Computed values

r2SCAN run on Na2AmAtO6 (space group R-3, No. 148) finished: ΔEf = -1.64 eV per atom
r2SCAN+rVV10 run on Rb2TlPuCl6 (space group P2_1/c, No. 14) finished: Pu local moment = 4.70 Bohr magnetons
r2SCAN run on Nb2Mn (space group I4/mmm, No. 139) finished: perceptual lightness L* = 85, a* value = -1, b* = 1, chroma C* = 1
r2SCAN run on VFeCoRu (space group Pmmm) finished: avg. Im ε_inter for λ from 800 to 2500 nm = 38
r2SCAN run on NbV2Mo2 (space group R-3m, No. 166) finished: magnitude of the V quadrupole coupling constant = 0.844 MHz, V NQR frequency ν_NQR (highest line) = 0.181 MHz, main component Vzz of the EFG tensor at Mo = -2.92 ×10²¹ V/m², electric field gradient asymmetry η at the molybdenum nucleus = 0.00, magnitude of the Mo quadrupole coupling constant = 1.55 MHz, Mo NQR frequency ν_NQR (highest line) = 0.466 MHz
r2SCAN run on Y3HfZn4 (space group P4/mmm) finished: mean atomic volume = 21.2 Å³/atom
r2SCAN run on Au8In2Sn (space group Immm, No. 71) finished: mean atomic volume = 19.6 Å³/atom
r2SCAN+U run on CaAg3Ni4O12 (space group Im-3, No. 204) finished: ΔEf = -0.90 eV per atom